Calculated properties

* KCuSe (space group #194): DFT-r2SCAN net magnetization 0.0 μ_B/atom
* In2P3N7 (space group C2/c): DFT-r2SCAN net magnetization 0.0 μ_B/atom
* Ca9Pd6H2 (space group R-3): DFT-r2SCAN net magnetization 0.0 μ_B/atom
* Bi2O3 (space group #206): DFT-HSE06 net magnetization 0.0 μ_B/atom
* CsCuZrS3 (space group Cmcm): DFT-r2SCAN net magnetization 0.0 μ_B/atom
* RaSiP2 (space group #15): r2SCANh net magnetization 0.0 μ_B/atom
* Rb2In2Te3Se (space group #42): r2SCAN+rVV10 net magnetization 0.0 μ_B/atom
* CrV3O9 (space group #15): DFT-r2SCAN net magnetization 0.0 μ_B/atom
* L12 NbCo3: DFT-r2SCAN net magnetization 0.4 μ_B/atom; vs experiment: NbCo3 (C15, Fd-3m): saturation moment per atom = 0.128 μB
* TlBi6FeGe4Te18 (space group P-3m1): r2SCAN+rVV10 net magnetization 0.0 μ_B/atom
* 3R-MoS2 (space group #160): r2SCAN+rVV10 net magnetization 0.0 μ_B/atom
* CsLiSe (space group P4/nmm): r2SCAN+rVV10 net magnetization 0.0 μ_B/atom
* Sr5Nb2O10 (space group #20): DFT-r2SCAN net magnetization 0.0 μ_B/atom
* Pb3Ir4O14 (space group #166): DFT-r2SCAN net magnetization 0.1 μ_B/atom
* Pb26CrSe27 (space group #139): DFT-r2SCAN (remark: the magnetic order is undecided) net magnetization 0.1 μ_B/atom
* NbFe2Ni8Ga5 (space group P4/mmm): DFT-r2SCAN net magnetization 0.0 μ_B/atom
* Rh2TlAs2 (space group I4/mmm): DFT-r2SCAN net magnetization 0.0 μ_B/atom
* CaLaPd6 (space group P4/mmm): BEEF-vdW net magnetization 0.0 μ_B/atom
* Nb5NiGe3 (space group P63/mcm): DFT-r2SCAN (remark: the magnetic order is undecided) net magnetization 0.1 μ_B/atom
* Pd2Bi3 (space group #194): DFT-r2SCAN net magnetization 0.0 μ_B/atom
* LiIrAsP (space group #186): DFT-r2SCAN net magnetization 0.0 μ_B/atom
* HfNi6Pd4ZnAl8 (space group #82): DFT-r2SCAN net magnetization 0.0 μ_B/atom
* PbCu16Zn8Si7Te32 (space group #111): HSEsol net magnetization 0.0 μ_B/atom
* Sc3HfSn8 (space group #21): DFT-r2SCAN net magnetization 0.0 μ_B/atom